When Lu4HfZrN6 [C2/m] is calculated with r2SCAN+SOC (remark: doubtful: it includes the strain energy of another functional's geometry), the energy of mixing from Lu2HfN3 and Lu2ZrN3 in the P-3m1 structure is -0.346 meV/atom.